First-principles data

Formula; Case; Theory; Remark; Increase in infrared intensity per cell (equivalent single line of the same height) [km/mol]
clean Si(001)-2×1; gain peak (mostly the symmetric C-H stretch of CH3 bonded to Si) in the infrared difference spectrum (after less before, reacting groups only, field normal to the surface, 20 cm-1 line width) of the step SiH3CH3(g) → SiH2CH3* + H* (at the two atoms of one dimer (bare Si and bare Si)), 2.4 nm² cell; r2SCAN+rVV10; "not checked against measurements; this method's intensities are noisy on Si and Ge, and weak ones by twofold or more; the product may have lower forms"; 2.0
SiO2(101) (α-cristobalite, 4.9 single silanols/nm²); gain peak (mostly the O-H stretch of OH bonded to Si) in the infrared difference spectrum (after less before, reacting groups only, field normal to the surface, 20 cm-1 line width) of the step O-H* + Hf(OMe)4 → O-Hf(OMe)3* + MeOH, 1.6 nm² cell; r2SCAN+rVV10; "not checked against measurements; the product may have lower forms"; 7.1